DFT results

rev-vdW-DF2 gives SH on the bare copper (111) surface (molecular adsorption, coverage 1.14 nm⁻²) a shortest adsorbate–surface S–Cu distance of 2.29 angstrom.

PBEsol (partly with r2SCAN force constants) + T-matrix and Boltzmann transport predicts that a Hf atom occupying a Si lattice site (HfSi) in β-silicon nitride (neutral defect, directionally averaged) (remark: the same calculation in r2SCAN missed its lab check; this method makes the pure crystal's conductivity far too high) has a 300 K lattice thermal conductivity at a defect density of 1E17 cm-3 of 162 W/(m·K), a lattice component of the thermal conductivity at 300 K with 1 × 10¹⁸ defects per cm³ of 152 W/(m·K), a lattice thermal conductivity κl (300 K, 1e19 defects/cm³) of 112 W/(m·K) and a lattice heat conductivity for 1 × 10²⁰ defects per cubic centimetre at 300 K of 48.0 W/(m·K).

r2SCAN+rVV10 gives a Na atom occupying a Mo lattice site (NaMo) in 2H-molybdenum disulfide (remark: the spin is unsure) a number of unpaired electrons in the 0 charge state of 1 and a local magnetic moment on the Na atom in charge state 0, within its PAW sphere of 0.00 Bohr magnetons.

ωB97M-V/SMD//B3LYP-D4 gives the second transition state in the aqueous cleavage of the Ge-O bond of GeF3-OSiH3 (a cluster model of SiGe's oxide) by F⁻ (3 further explicit waters, etchant at 1 mol/L, associative path; at this point: Ge-F forms and 3 H transfers) a Wiberg bond order between the central Ge and the leaving O of 0.67, an IAO-derived charge of the germanium center of 1.83 e, an IAO charge on the leaving O of -1.00 e and a Ge-F WBO (bond being formed) of 0.10.

DD-PBE0 on HSE06 geometries predicts that a Cu atom occupying a Hf lattice site (CuHf) in monoclinic hafnium oxide (charge -2, spin 1/2, about C1 symmetry, nucleus: Cu with 4 O at 1.91 to 2.11 Å, part of the defect and with the most spin) (remark: transition-metal guests' couplings missed their lab check; the orbital term is left out, and may be large) has an anisotropic part (A∥ − A_iso)/2 of the ⁶³Cu hyperfine interaction of -283 MHz.

ωB97M-V//ωB97X-D3(BJ) gives loss of F⁺ from gas-phase TaF2(NH2)⁺ leaving neutral TaF(NH2) (remark: not checked against measurements; a ground state's spin is unsure) an E_diss at 0 K of 16.76 eV.

HSE06 on r2SCAN geometries gives a Zn atom (bonded to 4 O and 1 H; to 4 O without the defect; 1.96 Å from the defect) at interstitial H (charge -1; as H on metal; nearest metals Ga at 1.6 Å, Zn at 2.0 Å, In at 2.7 Å, Zn at 3.0 Å and Zn at 3.3 Å) in amorphous In-Ga-Zn-O (In:Ga:Zn = 4:2:3) (remark: such values missed their lab check; a learned potential made the glass; usually not the lowest form at this charge) a ⁶⁷Zn C_Q of -21.2 MHz.

ωB97M-V//ωB97X-D3(BJ) predicts that the CF3CF2CH2O + H⁺ + 2e⁻ channel in the electron ionization of gas-phase C2F5CH2OH (parent molecule: 2,2,3,3,3-pentafluoro-1-propanol) has an Eth (thermochemical, 0 K) of 17.92 eV.

RPBE predicts that the Ti solute–vacancy exchange jump into a neighboring W site of tungsten (space group Im-3m, cubic) (migration path of 2.74 Å, initial-to-final site vector (0.5, 0.5, 0.5) in crystal coordinates) (remark: not checked against measurements) has a migration energy Em of 1.22 eV.

HSE06-D3(BJ)//r2SCAN+rVV10 gives the reaction O-[C3H9Si]* + Mo(NMe2)4 → O-Mo(NMe2)3* + [C3H9Si]NMe2 (Mo(NMe2)4 = tetrakis(dimethylamido)molybdenum) at a full inhibitor layer of (dimethylamino)trimethylsilane (bound by SiMe3(NMe2) + H* → SiC3H9* + C2H7N; 2.7 per nm²), less one molecule per cell, on amorphous Al2O3 with 7.2 OH per 100 Å² of surface (supercell area of 1.11 nm²) (remark: not checked against measurements; one patch of a glass that a learned potential made; the separated products may be too high; the slab has a lower form) a ΔE, separated reactants → separated products of 0.10 eV.

r2SCAN+rVV10+SOC predicts that single Ga vacancy in a freestanding GaTe monolayer (remark: such values missed their lab check) has an E(-1/-2) - E_VBM of 2.28 eV, an E_CBM - E(-1/-2) of -0.56 eV and a (-1/-2) charge transition level relative to the vacuum level of -3.13 eV.

HSE06-D3//r2SCAN+rVV10 gives Hf(NEtMe)4 adsorbed on Si(111), with one H on each top Si atom (molecular adsorption, coverage 0.65 nm⁻²) (remark: not checked against measurements) a binding energy to the surface (negative if bound) of -0.81 eV.

scalar-relativistic Hartree-Fock gives an isolated neutral Sb–Lu atom pair (lowest state found, head-on (180° c.m. scattering), c.m. energies) (remark: not checked against measurements) a r_min at 1000 eV of 0.736 angstrom and a r_min at 3000 eV of 0.541 angstrom.

r2SCAN gives t-phase HfO2 (space group P42/nmc) with 6.25 cation% La and 6.25 cation% Ta (zero external stress, random alloy modelled by one Hf28La2Ta2O64 SQS) (remark: not checked against measurements; the tetragonal cell is distorted, and is tetragonal only on average) a shortest edge length of the pseudo-cubic unit cell of 5.113 angstrom, an intermediate pseudocubic lattice constant of 5.120 angstrom and a pseudocubic long-axis length of 5.218 angstrom.

scalar-relativistic r2SCAN predicts that an isolated neutral Si–I atom pair (lowest state found, head-on (180° c.m. scattering), c.m. energies) (remark: not checked against measurements) has a r_min at 1000 eV of 0.562 angstrom and a r_min at 3000 eV of 0.3767 angstrom.

r2SCAN-D4/SMD//B3LYP-D4 gives the aqueous cleavage of the Si-O bond of C8H24O4Si4 (SMILES C[Si]1(C)O[Si](C)(C)O[Si:1](C)(C)[O:2][Si](C)(C)O1, between its mapped atoms) by OH⁻ (3 further explicit waters, etchant at 1 mol/L, associative path) (remark: this method missed its lab check; the change with temperature is unreliable) a base-10 logarithm of the per-bond Eyring rate in s⁻¹ at 80 °C and an etchant concentration of 1 mol L⁻¹ of -1.8.

RPBE predicts that WC-type tantalum nitride (remark: not checked against measurements) has a total Fermi surface area, summed over both spins of 1.50 Å⁻², an average carrier speed at the Fermi level of 4.14 ×10⁵ m/s and a density of states at the Fermi level of 0.0338 states/(eV atom).

ωB97X-D3(BJ) gives the transition state of the gas-phase ligand exchange MoO2Cl2 + SiH3N(CH3)2 → MoO2(N(CH3)2)Cl + SiH3Cl (singlet pathway) a r(Si–Cl) for the bond being formed of 2.15 angstrom and a Mayer bond index for the forming Si-Cl bond of 0.85.

scalar-relativistic Hartree-Fock gives an isolated pair of neutral Sc and Ag atoms (lowest electronic state found, head-on collision, by centre-of-mass energy) (remark: not checked against measurements) a r_min at 1000 eV of 0.597 angstrom and a r_min at 3000 eV of 0.4084 angstrom.

ωB97M-V/SMD//B3LYP-D4 with 12 explicit outer waters gives [TaOCl(OH)4]²⁻ in aqueous solution (geometry: octahedral, multiplicity: 1) a total IAO charge on the outer water molecules of -0.51 e.

one-shot HSE06 on r2SCAN+rVV10 orbitals and geometries gives a free-standing (101) film of 4 cation layers cut from polar orthorhombic (Pca21) ZrO2 (polar axis c, with 3 H2O taken up on each face and 1 × (H⁺ taken off on the positive face and H⁺ added on the negative face) per 37 Å² cell) (remark: this method missed its lab check; sensitive to the arrangement of H; the k-mesh can miss a band edge) an ionization energy from the bulk VBM at the positive polar surface of 6.30 eV and an IE from the bulk valence band edge (P⁻ face) of 6.66 eV.

ωB97M-V//ωB97X-D3(BJ) gives gaseous Nb(NtBu)Br⁻ (quartet, anion of: bromo(tert-butylimido)niobium) (remark: the doublet is spin-contaminated, so the true gap may differ much) a ΔE_elec (doublet − quartet) of 0.16 eV.

PBEsol + transition-state theory with r2SCAN vibrations predicts that the Ru vacancy on the Al/Ru-terminated (112) surface of Os2Al3-type Ru2Al3 (bulk-truncated surface, most stable termination) (remark: the same calculation in r2SCAN missed its lab check on pure metals' adatoms; this ideal face wouldn't be stable in equilibrium; uses lower magnetic states in which it wasn't relaxed) has a log10[Dd (cm²/s)] along [-110] at T = 300 °C of -20.7.

CCSD(T)//PBE0-D3(BJ) gives the gas-phase reaction SiF2(CH3)2 → C2H6 + SiF2 (remark: not checked against measurements) a heat of reaction, ΔH, at 298 K of 209.8 kJ mol⁻¹.

HSE06 gives a C–O defect pair (CSi–OC) in 4H-silicon carbide (global-minimum configuration found for each charge state) (remark: not checked against measurements) a lowest eigenvalue of the elastic dipole tensor in charge state 0 (positive for lattice expansion) of -20.3 eV, a middle principal value of the elastic dipole tensor Pij at q = 0 (positive = expands the crystal) of -18.9 eV and a P1 in the 0 charge state (elastic dipole principal values ordered P1 ≥ P2 ≥ P3, positive for dilatation of the crystal) of 5.3 eV.

RPBE gives D019 Al3Y (remark: not checked against measurements) a total Fermi surface area, summed over both spins of 16.9 Å⁻², an average carrier speed at the Fermi level of 6.63 ×10⁵ m/s and a density of states at the Fermi level of 0.350 states/(eV atom).

r2SCAN gives Sn on Ga's site next to a vacancy of Ga in β-Ga2O3 (space group C2/m) (in its lowest form at each charge) (remark: its two charges lie on unlike sites or axes; not checked against measurements) an E(0/-2) - E_VBM of 0.93 eV, a linear pressure coefficient of ε(0/-2) − E_VBM of 17 meV/GPa and a pressure coefficient of the depth of the (0/-2) charge transition level below the conduction band edge of 28 meV/GPa.

PW6B95-D3(BJ)//ωB97X-D3(BJ) predicts that the reactant complex of the gas-phase protolysis RhCl(CO)2 + CH3CH(CH3)OH → Rh(CH3CH(CH3)O)(CO)2 + HCl (singlet) (remark: not checked against measurements) has a relative enthalpy at 298 K (vs. separated reactants) of -119.3 kJ mol⁻¹.

DD-r2SCAN gives a B–vacancy defect pair (BGa–VGa) in wurtzite gallium nitride (spin-polarized, total moment 2 μB at charge state +1 and 3 μB at charge state 0) (remark: the same atoms are lower as another defect; may be a broken-symmetry spin state; the spin is unsure) a mass-weighted lattice relaxation ΔQ between the +1 and 0 charge states of 1.83 amu^½ Å and a largest atomic displacement between the +1 and 0 charge states of 0.18 angstrom.

DD-RSH-CAM predicts that a B atom occupying a N lattice site (BN) in ordered In0.125Al0.875N (space group Cm, monoclinic) (alloy with ordered site occupancy, 2a crystallographic site with 4 adjacent aluminum atoms, 1.94 Å away on average) has a dNN(B–Al) at q = -1 of 2.04 angstrom, a displacement of B from the lattice site in charge state -1 of 0.03 angstrom, a dNN(B–Al) at q = -2 of 2.00 angstrom and a displacement of B from the lattice site in charge state -2 of 0.06 angstrom.

B2GP-PLYP-D3(BJ)//ωB97X-D3(BJ) predicts that the reaction ZrCl4(OH2)(g) + e⁻ → ZrCl4(g) + H2O⁺(g) + 2e⁻ (remark: not checked against measurements) has an Eth (thermochemical, 0 K) of 13.10 eV.

RPBE//rev-vdW-DF2 gives H* + TaCl2* → HCl* + TaCl* on Si-terminated TaSi2(10-12) (remark: this method puts whole depositions too far uphill) a ΔE of reaction with adsorbates at infinite separation of 0.98 eV.